ZrTiAs (I4/mmm, No. 139), under 5 GPa pressure
functional: r2SCAN
frequency of the lowest Γ-point optical mode (negative values denote imaginary frequencies): 121.8 cm-1

Al3NP2 (C222, No. 21)
functional: PBEsol
frequency of the lowest Γ-point optical mode (negative values denote imaginary frequencies): 131.2 cm-1

Mg3ZnTe4 (R-3m, No. 166)
functional: PET-MAD-S 1.6 (machine-learned potential)
frequency of the lowest Γ-point optical mode (negative values denote imaginary frequencies): 25.05 cm-1

Pb4SnS4Se (R-3m), -2% biaxial strain in the (0001) plane
functional: GAM
frequency of the lowest Γ-point optical mode (negative values denote imaginary frequencies): -67.53 cm-1

BaS3 (P-421m)
functional: r2SCAN
frequency of the lowest Γ-point optical mode (negative values denote imaginary frequencies): 68.88 cm-1
one-third of the trace of the high-frequency dielectric tensor: 5.460
directionally averaged long-wavelength refractive index: 2.337

In2GaP3 (Cmc21, No. 36)
functional: PET-MAD-S 1.6 (machine-learned potential)
frequency of the lowest Γ-point optical mode (negative values denote imaginary frequencies): 51.39 cm-1
direction-averaged lattice contribution to the thermal conductivity at 300 K: 35.91 W/(m K)
mean phonon thermal conductivity κ_ph at 300 K, excluding phonon-isotope scattering: 36.48 W/(m K)

B7AlN4P4 (P3m1, No. 156)
functional: PBEsol
frequency of the lowest Γ-point optical mode (negative values denote imaginary frequencies): 89.41 cm-1

Rb3K3TeS2Se3 (R3), -1.5% uniaxial strain along [1-100]
functional: r2SCAN
frequency of the lowest Γ-point optical mode (negative values denote imaginary frequencies): 43.86 cm-1

LiLuNiSn (F-43m), -1% biaxial strain in the (001) plane
functional: PBEsol
frequency of the lowest Γ-point optical mode (negative values denote imaginary frequencies): 145.8 cm-1

W3MoS3Se5 (P3m1, No. 156), -1% (0001) biaxial strain
functional: rVV10
frequency of the lowest Γ-point optical mode (negative values denote imaginary frequencies): 15.63 cm-1

BSiPN4 (R3, No. 146), +3% (10-10) biaxial strain
functional: r2SCAN+D4
frequency of the lowest Γ-point optical mode (negative values denote imaginary frequencies): 234.7 cm-1
one-third of the trace of the high-frequency dielectric tensor: 3.602
directionally averaged long-wavelength refractive index: 1.898

Be2SnSiAs4 (I-4, No. 82), -1.6% (110) biaxial strain
functional: HISS
frequency of the lowest Γ-point optical mode (negative values denote imaginary frequencies): 105.6 cm-1

YCuW2O8 (P-1, No. 2)
functional: r2SCAN
frequency of the lowest Γ-point optical mode (negative values denote imaginary frequencies): 45.68 cm-1

InGaNBi (P3m1)
functional: r2SCAN
frequency of the lowest Γ-point optical mode (negative values denote imaginary frequencies): 30.80 cm-1

GaAl2N3 (Imm2, No. 44), under 3 GPa pressure
functional: r2SCAN
frequency of the lowest Γ-point optical mode (negative values denote imaginary frequencies): 224.0 cm-1
direction-averaged lattice contribution to the thermal conductivity at 300 K: 124.6 W/(m K)
mean phonon thermal conductivity κ_ph at 300 K, excluding phonon-isotope scattering: 131.2 W/(m K)

Cd8S5Te3 (P3m1, No. 156)
functional: r2SCAN
frequency of the lowest Γ-point optical mode (negative values denote imaginary frequencies): 16.64 cm-1
direction-averaged lattice contribution to the thermal conductivity at 300 K: 2.964 W/(m K)
κ_L perpendicular to c at 300 K: 3.410 W/(m K)
mean phonon thermal conductivity κ_ph at 300 K, excluding phonon-isotope scattering: 3.022 W/(m K)

CsK2I3 (P-3m1)
functional: LDA
frequency of the lowest Γ-point optical mode (negative values denote imaginary frequencies): 48.11 cm-1

LaFeO3 (Imma)
functional: r2SCAN
remark: doubtful
frequency of the lowest Γ-point optical mode (negative values denote imaginary frequencies): 88.67 cm-1

Ca5VO6 (C2/m, No. 12), uniaxial [010] strain of +2%
functional: PBEsol
remark: not the ground state
frequency of the lowest Γ-point optical mode (negative values denote imaginary frequencies): 182.0 cm-1

Pd5Ge (C2/m), on the lattice of Cu5Ge
functional: PET-OMat-S (machine-learned potential)
frequency of the lowest Γ-point optical mode (negative values denote imaginary frequencies): 121.5 cm-1

MgZrIrNi (F-43m, No. 216)
functional: r2SCAN
frequency of the lowest Γ-point optical mode (negative values denote imaginary frequencies): 135.6 cm-1

H4NI phase III
functional: PBEsol+D3(BJ)
frequency of the lowest Γ-point optical mode (negative values denote imaginary frequencies): 56.76 cm-1

Hf2TiInC (P4/mmm, No. 123)
functional: PBEsol
frequency of the lowest Γ-point optical mode (negative values denote imaginary frequencies): 123.2 cm-1

Hf6PtAl2 (P-62m, No. 189), -2% (11-20) biaxial strain
functional: SevenNet-0 (machine-learned potential)
frequency of the lowest Γ-point optical mode (negative values denote imaginary frequencies): 49.08 cm-1

Ba4Ge2SeS7 (P1, No. 1), fixed Ba4Si2SeS7 cell
functional: r2SCAN
frequency of the lowest Γ-point optical mode (negative values denote imaginary frequencies): 49.02 cm-1
one-third of the trace of the high-frequency dielectric tensor: 4.801
directionally averaged long-wavelength refractive index: 2.191

Hg2Zn4S3Se3 (P3m1, No. 156), uniaxial [0001] strain of -1%
functional: Stillinger-Weber (force field)
frequency of the lowest Γ-point optical mode (negative values denote imaginary frequencies): 32.08 cm-1

ZnBeSe2 (I-42d), +4.5% shear strain between [110] and [001]
functional: r2SCAN+D3(BJ)
frequency of the lowest Γ-point optical mode (negative values denote imaginary frequencies): 89.57 cm-1
one-third of the trace of the high-frequency dielectric tensor: 6.021
directionally averaged long-wavelength refractive index: 2.454

Pd3Ga (Pm-3m)
functional: r2SCAN
frequency of the lowest Γ-point optical mode (negative values denote imaginary frequencies): 107.2 cm-1

Pd2Tl3 (P-3m1, No. 164)
functional: r2SCAN
frequency of the lowest Γ-point optical mode (negative values denote imaginary frequencies): 57.93 cm-1

CaAgCuSi2 (I-4m2), at 3 GPa
functional: r2SCAN
frequency of the lowest Γ-point optical mode (negative values denote imaginary frequencies): 112.7 cm-1

Nb2CSi (Pmn21, No. 31)
functional: PET-OMat-S (machine-learned potential)
frequency of the lowest Γ-point optical mode (negative values denote imaginary frequencies): 131.9 cm-1

Mn2IrSn (F-43m, No. 216)
functional: r2SCAN
remark: not the ground state
frequency of the lowest Γ-point optical mode (negative values denote imaginary frequencies): 123.1 cm-1